At the LDA level, Hf₃TiSe₅Te₃ [P3m1] (external pressure of 4 GPa) shows an electronic density of states near the Fermi level (within about 0.4 eV) of 0.323 states/eV per atom.
According to PBEsol, Lu₂Se₃ (lutetium sesquiselenide) [C2/m] has a volume per atom of 26.0 Å³/atom.
According to MS-B86bl, Si3C [Pmn21] (-1.5% biaxial strain in the (100) plane) has a volume per atom of 14.6 Å³/atom.
At the AM05 level, Pb2CdSnSe4 [R3m] shows a theoretical bandgap of 0.32 eV.